compound  system  functional  remark  result
InGaZnO4 (amorphous, low density, 4.75 g/cm³)  In atom (bonded to 5 O; 3.85 Å from the defect) at interstitial H (charge -1; as H on metal; nearest metals Ga at 1.7 Å, Zn at 1.7 Å, Zn at 3.4 Å, In at 3.6 Å and Zn at 3.6 Å)  r2SCAN  such values missed their lab check, which had only other elements; a learned potential made the glass; usually not the lowest form at this charge  indium-115 quadrupolar coupling C_Q 172 MHz; electric field gradient asymmetry parameter 0.62
a-In–Ga–Zn–O with cation ratio In:Ga:Zn = 1:2:1  In atom (bonded to 5 O at 2.05 to 2.24 Å), pristine structure from quench run 2  r2SCAN with semicore states  such values missed their lab check, which had only other elements; a learned potential made the glass  indium-115 quadrupolar coupling C_Q 279 MHz
a-In–Ga–Zn–O with cation ratio In:Ga:Zn = 4:1:1  In atom (bonded to 5 O and 1 H; to 5 O without the defect; 2.10 Å from the defect) at an O vacancy holding one H (charge +1; as H on metal; the missing O was bonded to 3 In and 1 Zn; nearest metals Zn at 1.9 Å, In at 2.1 Å, In at 2.2 Å, In at 2.4 Å and In at 3.6 Å)  LAK on r2SCAN geometries  such values missed their lab check, which had only other elements; a learned potential made the glass  indium-115 quadrupolar coupling C_Q 211 MHz
a-In–Ga–Zn–O with cation ratio In:Ga:Zn = 2:1:1  In atom (bonded to 5 O at 2.04 to 2.19 Å), pristine structure from quench run 5  r2SCAN  such values missed their lab check, which had only other elements; a learned potential made the glass  indium-115 quadrupolar coupling C_Q 258 MHz; electric field gradient asymmetry parameter 0.66
a-In–Ga–Zn–O with cation ratio In:Ga:Zn = 2:1:2  In atom (bonded to 6 O; 3.34 Å from the defect) at an O vacancy holding one H (charge -1; as H on metal; the missing O was bonded to 3 In and 1 Ga; nearest metals Ga at 1.6 Å, In at 2.2 Å, In at 2.4 Å, In at 2.5 Å and Ga at 3.4 Å)  LAK on r2SCAN geometries  such values missed their lab check, which had only other elements; a learned potential made the glass; the structure isn't a minimum in HSE06; it may ionize in a larger cell; metals trap two of the electrons, and in HSE06 such forms are almost never as stable as charge +1  indium-115 quadrupolar coupling C_Q -64 MHz
amorphous In-Ga-Zn oxide (In:Ga:Zn = 1:1:2)  In atom (neighbours O at 2.03, 2.11, 2.18, 2.22 and 2.31 Å; nearest metal In at 3.00 Å; 2.0 Å from the defect) at an O vacancy (charge +2; the missing O was bonded to 2 In and 2 Zn; nearest metals In at 2.0 Å, Zn at 2.4 Å, In at 2.5 Å, Zn at 3.2 Å and Zn at 3.3 Å)  r2SCAN  such values missed their lab check, which had only other elements; a learned potential made the glass; includes a lasting rearrangement of the glass  indium-115 quadrupolar coupling C_Q -331 MHz; electric field gradient asymmetry parameter 0.54
a-In-Zn-O (cation ratio In:Zn = 2:1)  In atom (bonded to 6 O; 3.80 Å from the defect) at an O vacancy (charge +2; the missing O was bonded to 4 In; nearest metals In at 2.0 Å, In at 2.1 Å, In at 2.3 Å, In at 2.6 Å and In at 3.4 Å)  r2SCAN  such values missed their lab check, which had only other elements; a learned potential made the glass  indium-115 quadrupolar coupling C_Q -244 MHz; electric field gradient asymmetry parameter 0.58
a-In-Zn-O (cation ratio In:Zn = 1:1)  In atom (bonded to 5 O; 3.84 Å from the defect) at an O vacancy (charge +2; the missing O was bonded to 3 In and 1 Zn; nearest metals In at 2.1 Å, Zn at 2.5 Å, In at 2.6 Å, In at 2.6 Å and In at 3.5 Å)  HSE06 on r2SCAN geometries  such values missed their lab check, which had only other elements; a learned potential made the glass; includes a lasting rearrangement of the glass  indium-115 quadrupolar coupling C_Q -489 MHz